{"compound": "free-standing β-Ga2O3 (001) slab (C2/m phase) with 6 cation layers", "system": "orientation referred to a 12.2 Å × 3.0 Å × 5.8 Å cell, 2×1 periodic cell, after adsorption of 2 H2O per 37 Å² on each face", "method": "r2SCAN+rVV10", "remark": "not checked against measurements", "energy relative to the bulk β (C2/m) phase and free H2O at 0 K [meV per cation]": -21.7}